DFT results

tetragonal Hf2IrCo2 (101) surface (P4/mbm), 9.1 Å film / r²SCAN (remark: doubtful) / density of states within about 0.2 eV of the Fermi energy 0.800 states/eV per atom
orthorhombic Mg4La2PtCu (010) surface (Amm2), 10.8 Å film / optB86b-vdW / density of states within about 0.2 eV of the Fermi energy 0.732 states/eV per atom
tetragonal GdNi4As2 (100) surface (P4_2/mnm), 7.2 Å film / GGA-PBEsol / density of states within about 0.2 eV of the Fermi energy 1.090 states/eV per atom / near-E_F spin polarization -4.97 % / maximum local spin moment 6.984 μB
tetragonal BaSr3Pd (I4mm) / GGA-PBEsol / density of states within about 0.2 eV of the Fermi energy 0.698 states/eV per atom / Hill-averaged shear modulus G_H 10.38 GPa / E_Hill 25.51 GPa / C11 36.63 GPa / C12 10.21 GPa / C13 7.69 GPa
hexagonal MgLaPd (10-10) surface (P-62m), 13.2 Å film / GGA-PBEsol / density of states within about 0.2 eV of the Fermi energy 0.845 states/eV per atom
monoclinic Sc6ZnSe5 (010) surface (C2/m), 17.2 Å film / HSE / density of states within about 0.2 eV of the Fermi energy 0.325 states/eV per atom
marcasite-type cobalt diselenide (010) surface, 11.4 Å film / DFT-LDA / density of states within about 0.2 eV of the Fermi energy 0.475 states/eV per atom
CaPdGa2Ge (I4mm), (100) surface, 8.2 Å film / GGA-PBEsol / density of states within about 0.2 eV of the Fermi energy 0.328 states/eV per atom